DFT results

## In5PAs2Sb2 (space group R3m)
DFT (PBEsol) results
heat of formation: -0.1 eV per atom

## ordered Sn0.125Si0.875 (space group Amm2), at the lattice parameters of GeSi7
LAK results
computed minimum direct band gap: 0.688 eV